First-principles data

r2SCAN run on ZnPtZr4 in I422 finished: ε2^inter(3 eV) = 12, ε2^inter(5 eV) = 8.8
r2SCAN run on ZrYB4 in Immm finished: ε2^inter(3 eV) = 13, ε2^inter(5 eV) = 8.6
r2SCAN run on Al4Au3PdCa2 in P-4m2 finished: ε2^inter(3 eV) = 5.9, ε2^inter(5 eV) = 5.8
r2SCAN run on Y2Ni4Al3 in Cmce finished: ε2^inter(3 eV) = 11, ε2^inter(5 eV) = 7.2
r2SCAN run on Pt7TaSr2P3 in I-4m2 finished: ε2^inter(0.5 eV) = 40, ε2^inter(0.75 eV) = 28, ε2^inter(1 eV) = 26, ε2^inter(1.25 eV) = 20, ε2^inter(1.5 eV) = 23, ε2^inter(2 eV) = 18
r2SCAN run on AgGa2Al9 in P4/mmm finished: ε2^inter(3 eV) = 5.4, ε2^inter(5 eV) = 1.6
r2SCAN+rVV10 run on Bi2In4Mg in Cmmm finished: ε2^inter(0.5 eV) = 95, ε2^inter(0.75 eV) = 52, ε2^inter(1 eV) = 42, ε2^inter(1.25 eV) = 29, ε2^inter(1.5 eV) = 22, ε2^inter(2 eV) = 18
r2SCAN+rVV10 run on Bi2Ac4N2S in C2/m finished: ε2^inter(0.5 eV) = 2.2, ε2^inter(0.75 eV) = 2.0, ε2^inter(1 eV) = 2.2, ε2^inter(1.25 eV) = 3.2, ε2^inter(1.5 eV) = 2.9, ε2^inter(2 eV) = 4.0
r2SCAN run on PtPdNa4H4 in P4/mmm finished: ε2^inter(0.5 eV) = 7.1, ε2^inter(0.75 eV) = 15, ε2^inter(1 eV) = 15, ε2^inter(1.25 eV) = 12, ε2^inter(1.5 eV) = 10, ε2^inter(2 eV) = 7.6
r2SCAN run on PtAg3 in R-3m finished: ε2^inter(3 eV) = 7.3, ε2^inter(5 eV) = 4.8
r2SCAN run on AgIr2Sc3 in P4/mmm finished: ε2^inter(3 eV) = 8.1, ε2^inter(5 eV) = 13
r2SCAN run on Sn2PtPd in P21/m finished: ε2^inter(0.5 eV) = 83, ε2^inter(0.75 eV) = 59, ε2^inter(1 eV) = 38, ε2^inter(1.25 eV) = 28, ε2^inter(1.5 eV) = 24, ε2^inter(2 eV) = 16
r2SCAN run on Zn3Pt2Sc2 in C2/m finished: ε2^inter(3 eV) = 10, ε2^inter(5 eV) = 8.9
r2SCAN run on InCuY in P63/mmc finished: ε2^inter(3 eV) = 7.1, ε2^inter(5 eV) = 7.8
r2SCAN run on CuTh2 in I4/mcm finished: ε2^inter(0.5 eV) = 154, ε2^inter(0.75 eV) = 103, ε2^inter(1 eV) = 78, ε2^inter(1.25 eV) = 60, ε2^inter(1.5 eV) = 48, ε2^inter(2 eV) = 31
r2SCAN run on Sn4AgIr3Ba2 in P-4m2 finished: ε2^inter(3 eV) = 7.5, ε2^inter(5 eV) = 6.2
r2SCAN run on AuPt2Sc2 in P4/mbm finished: ε2^inter(3 eV) = 12, ε2^inter(5 eV) = 9.1
r2SCAN run on GaAu6Ge in P-1 finished: ε2^inter(3 eV) = 12, ε2^inter(5 eV) = 5.6
r2SCAN run on SnNiTe in Pca21 finished: ε2^inter(3 eV) = 20, ε2^inter(5 eV) = 7.2
r2SCAN+rVV10 run on Ba2Pd6BiTe in C2/m finished: ε2^inter(3 eV) = 9.3, ε2^inter(5 eV) = 4.6
r2SCAN run on molybdenum in Im-3m finished: ε2^inter(0.5 eV) = 10, ε2^inter(0.75 eV) = 17, ε2^inter(1 eV) = 20, ε2^inter(1.25 eV) = 18, ε2^inter(1.5 eV) = 21, ε2^inter(2 eV) = 32
r2SCAN run on Ce4O4S3 in Pbam finished: ε2^inter(3 eV) = 5.9, ε2^inter(5 eV) = 2.1
r2SCAN run on NiSc in Pm-3m finished: ε2^inter(3 eV) = 12, ε2^inter(5 eV) = 11
r2SCAN run on ZnAu in P2/m finished: ε2^inter(0.5 eV) = 16, ε2^inter(0.75 eV) = 20, ε2^inter(1 eV) = 13, ε2^inter(1.25 eV) = 5.9, ε2^inter(1.5 eV) = 4.9, ε2^inter(2 eV) = 11